Simulation summary

hybrid DFT (HSE06) gives the (110) facet of AlZnON (Pmc2<sub>1</sub>) (AlZnON termination above AlZnON, from the bulk band edges) an electron affinity of 3.07 eV. DFT (r2SCAN) gives the (110) facet of Al<sub>4</sub>BaSb<sub>2</sub>O<sub>12</sub> (I4/m) (a half-occupied layer of Ba termination above 3 O, from the bulk band edges) an electron affinity of 1.57 eV. hybrid DFT (HSE06) gives the (11-20) surface of KCdZn2(BO3)2F (P-31c) (ending in O over O, from the bulk band edges) an electron affinity of 3.05 eV. DFT (r2SCAN) predicts that the (10-10) surface of BaGa4O7 (P63/m) (ending in BaGa2O4 over Ga4O6, from the bulk band edges) has an electron affinity of 2.79 eV. DFT (r2SCAN) predicts that the (101) facet of BiBaO<sub>2</sub>Cl (Cmcm) (0.5 Cl (out of BaBiCl) termination above O, BaBiCl<sub>0.5</sub> (out of BaBiCl) and O, from the bulk band edges) has an electron affinity of 2.25 eV. DFT (r2SCAN) predicts that the (010) facet of LaBN<sub>2</sub> (P-1) (N termination above B, from the bulk band edges) has an electron affinity of 2.55 eV. DFT (r2SCAN) predicts that the (100) facet of Al<sub>4</sub>MgO<sub>7</sub> (C2/c) (O termination above Al, from the bulk band edges) has an electron affinity of 2.81 eV. hybrid DFT (HSE06) gives the (103) facet of Mn<sub>2</sub>Ba<sub>2</sub>OSe<sub>2</sub>F<sub>2</sub> (I4/mmm) (Se termination above F, from the bulk band edges) an electron affinity of 1.83 eV.